Simulation summary

## Cr3Ge (space group Fm-3m)
WC results
remark: doubtful
density of states within about 0.2 eV of the Fermi level: 0.851 states/eV per atom
mean Fermi velocity: 2.195 10⁵ m/s
spin polarisation near the Fermi level: -51.27 %
largest spin moment on one atom: 1.370 μB

## Ti4ZnSiC2 (space group P-6m2)
PBEsol results
density of states within about 0.2 eV of the Fermi level: 0.526 states/eV per atom

## TiCuB (space group P-3m1)
r2SCAN results
density of states within about 0.2 eV of the Fermi level: 0.434 states/eV per atom

## Ca2La2Pd2CuAg (space group Cm), at 1.5 gigapascals
HSE06 results
density of states within about 0.2 eV of the Fermi level: 0.559 states/eV per atom

## VRe (space group P21/m)
MVS results
density of states within about 0.2 eV of the Fermi level: 0.516 states/eV per atom
mean Fermi velocity: 5.405 10⁵ m/s

## Sc2Ni4AlSi3 (space group P-4m2), same cell size and shape as Y2Ni4AlSi3
PBEsol+SOC results
density of states within about 0.2 eV of the Fermi level: 0.578 states/eV per atom

## 1T-platinum(IV) selenide, +2.25% shear deformation between [1-100] and [11-20]
LAK results
density of states within about 0.2 eV of the Fermi level: 0.099 states/eV per atom

## fcc elemental iron, ε_[110] = -1.5%, uniaxial
MS2 results
density of states within about 0.2 eV of the Fermi level: 0.870 states/eV per atom
mean Fermi velocity: 4.473 10⁵ m/s
spin polarisation near the Fermi level: -32.26 %
largest spin moment on one atom: 2.558 μB
energy relative to the unstrained cell: -48.26 meV/atom
uniaxial stress, positive in tension: 15.35 GPa
experimental value: unstrained Fe (γ (fcc), Fm-3m): ordered moment = 0.7 μB (for Fe, approximate, metastable γ-Fe at low temperature)